Calculated properties

| Formula | Space group | System | Theory | Remark | Result |
|---|---|---|---|---|---|
| Ir | Fm-3m | C trapped at a vacancy, C next to 5 Ir, including the vacancy's formation, C taken from CH4 with release of H2 | r²SCAN+rVV10 on rescaled r²SCAN geometries | not checked against measurements | solution energy (without zero-point energy) 4.68 eV; solution energy (with zero-point energy from r2SCAN) 4.12 eV |
| InGaZnO4 (indium gallium zinc oxide) | P2/m | O vacancy (VO), with an ordered cation distribution, O site with local environment 1 Ga + 3 In, mean neighbour distance 2.15 Å, net spin moment 0 μB when the charge is +2 and 1 μB when it is +1, in a metastable geometry when it is +1 | DFT-r2SCAN | one charge is never the lowest (negative U); one charge would lose its carrier to a band; such energies were too low in their lab check | vertical photoionization energy (electron release from charge +1) 0.79 eV; vertical emission energy if radiative (hole capture at charge +1) 1.00 eV |
| Ga2O3 (amorphous) | - | Ga atom (bonded to 4 O; to 5 O without the defect; 2.12 Å from the defect) at an O vacancy (charge 0; the missing O was bonded to 4 Ga; nearest metals Ga at 1.4 Å, Ga at 2.0 Å, Ga at 2.1 Å, Ga at 2.2 Å and Ga at 3.4 Å) | HSE06 on r²SCAN geometries | such values missed their lab check; a learned potential made the glass | quadrupole coupling C_Q of ⁷¹Ga -18.5 MHz |
| gaseous GaMe3(NHMe2) | - | - | PBE0-D3(BJ) | - | Ga-C distance (centre to ligand) 1.987 Å; Ga-N distance (centre to ligand) 2.177 Å; intrinsic atomic orbital charge on the central Ga 0.82 e; Bader charge on the central Ga 1.37 e |
| amorphous SiO2 surface bearing 4.1 OH groups per nm² | - | reaction O-H* + Ru(EtCp)2 → O-Ru(EtCp)* + EtCpH (Ru(EtCp)2 = bis(ethylcyclopentadienyl)ruthenium) at a full inhibitor layer of 1,2,4-triazole (bound by triazole + OH* → C2H2N3* + H2O; 3.4 per nm²), 1.45 nm² supercell | HSE06-D3(BJ)//r²SCAN+rVV10 | not checked against measurements; from a constrained structure, not a true saddle; one patch of a glass that a learned potential made; the slab has a lower form | transition-state energy (relative to the separated reactants) 5.54 eV; activation barrier (from the adsorbed state) 6.37 eV |
| gaseous MoCl5(SH) | - | name: pentachloro(sulfanyl)molybdenum | ωB97M-V//ωB97X-D3(BJ) | not checked against measurements | vertical ionization energy 10.22 eV; adiabatic ionization energy (the cation is rearranged) 7.54 eV |
| MoOCl4(ads) → MoOCl3(ads) + Cl(ads) on Mo(110) at a Si precoverage of 10.7 nm⁻² | - | surface cell area 1.12 nm² | harmonic transition-state theory on RPBE//rev-vdW-DF2 | the surface itself rearranges; an adsorbed state may be short-lived; it may split as it lands; a ligand has nearly left the adsorbed molecule; may be too fast, as any rise to the separated fragments isn't counted | log10 of the forward rate constant in s⁻¹ (200 °C) 9.2; log10 of the forward rate constant in s⁻¹ (300 °C) 9.7; log10 of the forward rate constant in s⁻¹ (400 °C) 10.1 |
| a regular Si-N bond near the interface of Si3N4 on Si(001) | - | 0.5 Å into the Si from interface 1, total charge 0, reaction: Si-N + H2 → Si-H + H-N | HISS | one path at one site in one model; not checked against measurements | forward barrier 1.59 eV; reverse barrier 1.86 eV; reaction energy (final less initial state) -0.27 eV |